## Al(N(CH3)2)F2 adsorbed at the Al/Ru-terminated (110) face of RuAl
r2SCAN+rVV10//rev-vdW-DF2 results
remark: the same calculation in rev-vdW-DF2 missed its lab check on binding energies; the slab's lower magnetic state isn't used
G_ads (harmonic), 10 Pa, 200 °C: -1.19 eV
G_ads (harmonic), 10 Pa, 300 °C: -0.91 eV
G_ads (harmonic), 10 Pa, 400 °C: -0.63 eV

## CH3CHCHC(CH3)O on η2-CuAl(001) with mixed Al/Cu termination (cell axes ordered b < c < a)
rev-vdW-DF2 results
remark: this method missed its lab check on binding energies
G_ads (harmonic), 10 Pa, 200 °C: -1.37 eV
G_ads (harmonic), 10 Pa, 300 °C: -1.07 eV
G_ads (harmonic), 10 Pa, 400 °C: -0.77 eV